[r²SCAN] RbGeO6I (P312), neutral rubidium self-interstitial, 27-atom host supercell: largest displacement of a host atom = 0.427 Å
[r2SCAN+rVV10] Ga4Se3S (C2/m): ΔHf = -0.71 eV per atom
[r²SCAN] Ga8As5SeSb2 (C2), pair in the far arrangement: minimum Se–Se separation = 5.700 Å
[HSE] SrCrF4 (I4/mcm), neutral strontium self-interstitial, 24-atom cell, chemical potentials of the pure elements: formation enthalpy = 2.07 eV
[BEEF-vdW] Mg3Zn5S5Te3 (P3m1), Ga substituting for Zn (site 5 of 5), 1 in 15 (remark: doubtful: the moment doesn't fit the electron count, so bands are partly filled on this k-mesh): M_tot per cell = 0.872 μ_B, largest local magnetic moment (spin contribution) = 0.166 μ_B
[HSE] NiAu2Sn4 (001) (C2/m), 11.5 Å thick: computed E_gap = 0.00 eV
[RS-DDH] MgAl2TiO6 (R3), sulfur at the oxygen position (site 1 of 2), 1 out of 24: computed maximum bandgap in the neighbourhood of the Fermi energy = 4.797 eV, computed energy gap between occupied and unoccupied states = 4.797 eV
[HSE] Mn3Ir (111) (Pm-3m), 6.2 Å thick (remark: doubtful: the run may have ended in a false, metastable or unconverged electronic or spin state): work function Φ = 4.94 eV
[r²SCAN] Th2N2Se (P-3m1): computed lowest direct band-gap energy E_dir = 1.889 eV
[r2SCAN+rVV10] Ru2NiCu (110) (P4/mmm), 5.4 Å thick: electronic density of states near the Fermi level (within about 0.2 eV) = 1.484 states/eV per atom
[GGA-PBEsol] Cr5WOs2S8 (P1): electronic density of states near the Fermi level (within about 0.4 eV) = 0.465 states/eV per atom, Hill shear modulus = 78.88 GPa, polycrystalline Young's modulus (Hill) = 206.4 GPa, frequency of the highest optical mode at Γ in the computed cell = 520.8 cm^-1, mixing energy relative to W3OsS4 and Cr3OsS4 in the P-1 structure = 0.905 meV/atom, VRH Poisson's ratio = 0.308
[PET-OMat-S+D3(BJ) (machine-learned potential)] Na2PtI6 (R-3) (remark: without LO-TO splitting): top zone-centre optical mode = 174 cm^-1
[r2SCAN+D3(BJ)] CdI2-type SiS2 (P-3m1), ruthenium at the silicon position, 1 out of 9: M_tot per cell = 2 μ_B, largest local magnetic moment (spin contribution) = 1.160 μ_B
[optB88-vdW] RuPt2 (001) (I4/mmm), 11.7 Å thick: electronic density of states near the Fermi level (within about 0.2 eV) = 1.336 states/eV per atom
[HSE] AlSnS2 (100) (I4/mcm), 7.8 Å thick: computed E_gap = 0.00 eV
[GGA-PBEsol] K2BaThS4 (P2/m), niobium at the thorium position, 1 out of 4: M_tot per cell = 1 μ_B, largest local magnetic moment (spin contribution) = 0.595 μ_B
[B3PW91] Rb3TeF (Pm-3m): computed E_gap = 3.32 eV
[MACE-MPA-0 (machine-learned potential)] Cd6SnO8 (Fm-3m), neutral vacancy on the oxygen sublattice (6-fold site), 30-atom cell, chemical potentials of the pure elements: formation enthalpy = 3.45 eV
[HSE] Mg2CdSe2Te (100) (Cmc21), 19.6 Å thick: electron affinity (EA) = 3.39 eV
[GGA-PBEsol] Y2RhSi2, film, in (100) orientation,, roughly 13 angstroms thick, using the ordered phase's crystallographic axes, outermost yttrium atoms replaced by lanthanum: average nearest-neighbor distance = 2.660 Å, z_max − z_min of the atomic positions = 12.26 Å, substituent–host NN distance in the slab = 3.018 Å
[r2SCAN+D4] LuSeO3F (010) (P21/m), 10.3 Å thick (remark: doubtful: it includes the strain energy of another functional's geometry): E_surf = 0.61 J m-2
[GGA-PBEsol] 6H-BaFeO3, chlorine at the iron position (site 2 of 2), 1 out of 6: substitution energy E_sub = 7.02 eV
[r2SCAN+SOC] TaW4 (100) (I4/m), 10.7 Å thick: electronic density of states near the Fermi level (within about 0.2 eV) = 0.682 states/eV per atom
[HSE] TaS2, bromine at the sulfur position in a sheet, 1 out of 24: work function Φ = 5.30 eV
[r²SCAN] scheelite-type YVO4, germanium at the vanadium position, Ge doping level: 12.5%: M_tot per cell = 1 μ_B, largest local magnetic moment (spin contribution) = 0.137 μ_B
[r²SCAN] Ge2SeTe (Cm), arsenic at the tellurium position (site 2 of 2), As doping level: 12.5%: computed maximum bandgap in the neighbourhood of the Fermi energy = 0.435 eV, computed energy gap between occupied and unoccupied states = 0.000 eV
[DFT-LDA] Sb2SeTe2, sheet: electron affinity (EA) = 4.86 eV
[rVV10] HfTiPt2Se8 (C2), sheet, 1 layer (remark: doubtful: the cells may differ in a second way, such as a distortion that only some of them made, so their differences needn't come from the stated change): average nearest-neighbor distance = 2.540 Å
[HSE12s] Ni5Si, (010) film, about 11 Å thick, with Pt for the outermost Ni: electronic density of states near the Fermi level (within about 0.2 eV) = 0.217 states/eV per atom, spin polarization P close to the Fermi level = 7.50 %, largest local magnetic moment (spin contribution) = 1.026 μ_B
[GGA-PBEsol] SbVO4 (I41md), neutral vacancy on the oxygen sublattice (next to 1 Sb and 2 V), 24-atom host supercell (remark: doubtful: the moment doesn't fit the electron count, so bands are partly filled on this k-mesh): electronic density of states near the Fermi level (within about 0.4 eV) = 0.353 states/eV per atom, spin polarization P close to the Fermi level = 72.71 %, M_tot per cell = 6.276 μ_B, largest local magnetic moment (spin contribution) = 1.483 μ_B
[GGA-PBEsol] Cd2HgZnS4 (P-4m2), phosphorus at the sulfur position (next to 2 Cd and 2 Hg), 1 out of 16 (remark: doubtful): M_tot per cell = 0.333 μ_B, largest local magnetic moment (spin contribution) = 0.064 μ_B
[r²SCAN] SrIrZn2 (R3m), yttrium at the strontium position, 1 out of 8: cell length a = 4.347 Å, c = 15.94 Å, mean dopant-site bond length (CN = 11) = 3.214 Å, volume change per atom = -1.550 %